Computed values

a tetragonal CaAg$_{2}$Ge$_{2}$(110) slab in I4/mmm, no. 139 was studied in DFT (PBEsol), where its work function equals 4.1 eV.
an orthorhombic Pd$_{3}$B(001) slab in Pnma, no. 62 was studied in r2SCAN meta-GGA, where its work function equals 4.9 eV.
Within r2SCAN meta-GGA, the (10-10) surface of Nb2PdAl3 in P63/mmc is found to have a work function of 4.1 eV.
Within r2SCAN meta-GGA, an orthorhombic MnIrSi(101) slab in Pnma, no. 62 is found to have a work function of 4.3 eV.